Calculated properties

Crystal  Symmetry  System  Functional  Result
L12 MnNi$_{3}$  -  ε_[001] = +1%, uniaxial  DFT-PBEsol  softest optical mode frequency at q = 0 (negative if unstable) 218.6 cm-1
AlZrSiN  P6$_{3}$mc, #186  -  DFT-r2SCAN  ΔH$_{f}$ -0.33 eV/atom
MgCd$_{2}$Zn$_{3}$Te$_{6}$  Pmm2, #25  -  DFT-HSE06  calculated band gap 2.02 eV
yttrium tantalate  I4$_{1}$/amd, #141  -  DFT-r2SCAN  maximum zone-centre phonon frequency ω$_{max}$ of the modelled cell 933.4 cm-1